First-principles data

According to DFT-r2SCAN, a (10-11) slab of trigonal SnTi₂O₆ (P-31m, #162) has an ionization energy of 7.66 eV. According to r2SCAN+rVV10, a (110) slab of tetragonal In₂GeTe (I-42d, #122) has an ionization energy of 4.81 eV. At the DFT-r2SCAN level, a (010) slab of orthorhombic CoSr₄SbO₈ (Cmmm, #65) shows an ionization energy of 3.26 eV. At the r2SCAN+U level, a (101) slab of tetragonal Cr₂Ba₂CsF₁₁ (I4/mmm, #139) shows an ionization energy of 5.53 eV. According to r2SCAN+rVV10, the (010) surface of AgZnInTe3 (Cm) has an ionization energy of 5.30 eV. According to DFT-r2SCAN, a (012) slab of orthorhombic PbGaO₄B (Pnma, #62) has an ionization energy of 6.25 eV. According to r2SCAN+rVV10, a (001) slab of tetragonal CaRb₂F₄ (I4/mmm, #139) has an ionization energy of 6.81 eV. At the r2SCAN+rVV10 level, the (001) surface of Ag2SeO4 (Fddd) shows an ionization energy of 6.63 eV. According to DFT-r2SCAN, a (110) slab of chalcopyrite CuBSe₂ has an ionization energy of 5.28 eV. According to DFT-r2SCAN, a (10-11) slab of trigonal Mg₃P₂ (P-3m1, #164) has an ionization energy of 3.97 eV. According to DFT-r2SCAN, the (001) surface of stannite Cu2ZnGeS4 (I-42m) has an ionization energy of 4.92 eV. According to DFT-r2SCAN, a (001) slab of triclinic Ba₃P₂Se₄O₄ (P-1, #2) has an ionization energy of 5.20 eV.